Simulation summary

In₂O₃ in the amorphous phase, O atom (bonded to 3 In; 3.83 Å from the defect) at interstitial H (charge -1; as a hydroxyl; nearest metals In at 2.6 Å, In at 2.7 Å, In at 2.8 Å, In at 2.9 Å and In at 2.9 Å) / r²SCAN (remark: such values missed their lab check; a learned potential made the glass; it may ionize in a larger cell; metals trap two of the electrons, and in HSE06 such forms are almost never as stable as charge +1; includes a lasting rearrangement of the glass) / quadrupole coupling C_Q of ¹⁷O 4.95 MHz / field-gradient asymmetry η 0.59